When a Ta substitutional on Zr in baddeleyite (zirconium(IV) oxide) (charge 0, spin 1/2, about C1 symmetry, nucleus: Zr with 7 O at 2.06 to 2.27 Å, 3.47 Å from the atom with the most spin) is calculated with HSE06 (remark: hardly checked against measurements for such a metal; the isotropic part is numerically unsure by about 3 MHz; the isotropic part lacks core polarization), the isotropic ⁹¹Zr HFCC is -3.92 MHz. We ran r²SCAN on HSE06 geometries on Al on Hf's site next to Ti on Hf's site in HfZrO4 (space group Pc) (polar orthorhombic phase, Hf and Zr in alternate (001) planes, charge -2, spin 1/2, about C1 symmetry, nucleus: Zr with 7 O at 2.05 to 2.24 Å, 3.39 Å from the atom with the most spin) (remark: hardly checked against measurements for such a metal; the isotropic part is numerically unsure by about 3 MHz; the isotropic part lacks core polarization; in a test radical the isotropic part was over 25% off the all-electron value) and found that its isotropic ⁹¹Zr HFCC is -8.16 MHz. When a S substitutional on O paired with a Zr substitutional on Hf in monoclinic hafnium(IV) oxide (charge +1, spin 1/2, on the O site with 3 Hf at a mean 2.08 Å, about C1 symmetry, nucleus: Zr with 6 O at 2.04 to 2.23 Å and 1 S at 2.89 Å, part of the defect, 2.89 Å from the atom with the most spin) is calculated with HSE06 (remark: this charge is never the stable one; the isotropic part is numerically unsure by about 3 MHz; the isotropic part lacks core polarization), the isotropic ⁹¹Zr HFCC is -4.06 MHz. When an O substitutional on N paired with a Zr substitutional on Al in wurtzite aluminium nitride (space group P6_3mc) (charge 0, spin 1, about Cs symmetry, nucleus: Zr with 4 N at 2.10 to 2.69 Å and 1 O at 2.21 Å, part of the defect and with the most spin) is calculated with DD-PBE0 on HSE06 geometries (remark: hardly checked against measurements for such a metal; the ground state is unsure; much of the isotropic part may be the PAW potential's error; the isotropic part is numerically unsure by about 3 MHz; the orbital term is left out, and may be large; the isotropic part lacks core polarization), the isotropic ⁹¹Zr HFCC is 58.1 MHz.